TASK predicts that N replacing O near the interface of an amorphous HfO2 layer on amorphous InGa3Zn2O8 (6.4 Å into the amorphous InGa3Zn2O8 from interface 1, at a site bonded to 2 Ga + 1 In) (remark: one site in one model; the same calculation in HSE06 missed its lab check) has a transition level above valence band of amorphous InGa3Zn2O8 (0/-1) of 1.04 eV.
DFT-r2SCAN gives C on O's site with added H near the interface of amorphous Al2O3 on amorphous InGa3Zn2O8 (1.0 Å into the amorphous InGa3Zn2O8 from interface 1) (remark: one site in one model; a metastable level in HSE06; the glass itself may hold the carrier; the passivant doesn't stay bonded at the defect; includes a wider rearrangement of the stack; its depth differs with its charge; the same calculation in HSE06 missed its lab check) a transition level above valence band of amorphous InGa3Zn2O8 (+2/+1) of 1.61 eV.